DFT results

PET-OMat-S (machine-learned potential) predicts that a neutral Fe-on-Ni antisite in monoclinic intermetallic Fe2CoNi (space group #8) (36-atom cell, chemical potentials of the pure elements) has an E_form of 0.04 eV.